ZrP2 (P6/mmm) / DFT-LDA / density of states within about 0.2 eV of the Fermi energy: 0.615 states/eV per atom
GeSb2SeTe3, atomically thin sheet, -1.5% biaxial strain in its plane / revPBE (remark: doubtful) / electron affinity: 4.34 eV
ZrGeSi2O8 (Cmm2) / HSE06@PBE / computed energy band gap: 4.43 eV
beta-quartz SiO2, -2.4% biaxial strain in the (11-20) plane / GGA-PBEsol / lattice parameter a: 5.022 Å / lattice parameter c: 5.426 Å / D_calc: 2.467 g/cm^3 / mean nearest-neighbour (NN) spacing: 1.606 Å / minimum first-shell coordination distance d_min of O: 1.604 Å / maximum first-shell O–neighbour separation r_max: 1.613 Å [experiment: unstrained SiO2 (β-quartz, P6222): a = 4.999, c = 5.459 Å, density 2.53 g/cm³ (high-temperature form)]
Fe2AsI, atomically thin sheet / rSCAN / density of states within about 0.2 eV of the Fermi energy: 0.517 states/eV per atom / spin polarization ratio near the Fermi energy: -31.59 % / maximum site-projected spin moment: 2.729 μ_B
zinc-blende CdS, +1.5% shear strain between [001] and [110] / GGA-PBEsol / strain energy: 0.457 meV/atom / shearing stress (τ): 0.392 GPa
Hg4SSeTe2 (P-42m) / Stillinger-Weber (force field) / V/N: 30.0 Å^3/atom
A15 Ti3Ir / PW91 / density of states within about 0.2 eV of the Fermi energy: 1.406 states/eV per atom
MnAl (Pm-3m), +3% shear strain between [110] and [001] / PET-OMat-S (machine-learned potential) / strain energy: 4.145 meV/atom / shearing stress (τ): 3.529 GPa
InScN2 (R3m) / WC / formation energy: -1.04 eV/atom
BaSr2Ti3O9 (Cmmm) / GGA-PBEsol / maximum first-shell Ba–neighbour separation r_max: 2.828 Å
In5AlN6 (Cm) / GFN1-xTB (tight binding) / V/N: 16.5 Å^3/atom
Tl2OsBr6 (Fm-3m) / r²SCAN / computed energy band gap: 0.00 eV
w-BN (P63mc) / GGA-PBE / G_VRH: 385.0 GPa / aggregate Young's modulus Y (VRH): 858.8 GPa / elastic tensor component C11: 928.2 GPa / elastic tensor component C12: 127.8 GPa / elastic tensor component C13: 55.09 GPa [experiment: BN (cubic, F-43m): shear modulus 405 GPa (polycrystal, 298 K, binderless sintered, grain size 2-12 um); BN (hexagonal, P63/mmc): Young's modulus 33.8 GPa (ceramic, 298 K, hot-pressed, perpendicular to pressing direction)]
FeCo4Ni (P3m1), +0.5% biaxial strain in the (0001) plane / GGA-PBEsol / computed energy band gap: 0.00 eV
Tm4CdHgS8 (F-43m) / DFT-LDA / magnetic moment per atom: 0.53 μB/atom